compound, case, theory, remark, net Pt growth per cycle at 300 °C [atoms/nm²], net Si growth per cycle at 300 °C [atoms/nm²]
"thermal ALD recipe for PtSi (pulse order: Pt(CH₂CHCH₂)₂, Si₂H₆) on PtSi(011) with Si surface termination (b < a < c cell)", "doses: 10 Pa for 2 s then 100 Pa for 10 s, with 5 s purges", a mean-field microkinetic model on r2SCAN+rVV10//rev-vdW-DF2 (worse than guessing on published processes), "this model missed its lab check; growth from the precursor alone may be false; the model has no sink for the precursor's carbon, so any that stays limits growth; saturation is unsure, as dense layers rebuild the surface; no growth of PtSi, with solid C favoured; that may be false, as this functional puts deposition too far uphill; a gap in growth may be false, as a full layer can jam in the model", 0.00, 0.00